Calculated properties

r2SCAN+rVV10 run on TiN(100) (clean surface), reaction [CH3O]* + Mo(cht)(CO)3 → [CH3O]Mo(cht)(CO)2* + CO (Mo(cht)(CO)3 = tricarbonyl(cycloheptatriene)molybdenum) at a full inhibitor layer of trimethoxy(propyl)silane (bound by Si(nPr)(OMe)3 → SiC5H13O2* + CH3O*; 1.7 per nm²), less one molecule per cell,, cell footprint 1.78 nm² (remark: not checked against measurements; a spectator ligand has slipped on or left its metal; an unconfirmed saddle) finished: E_TS relative to the separated reactants = -0.71 eV, surface reaction barrier starting from the adsorbed state = 1.30 eV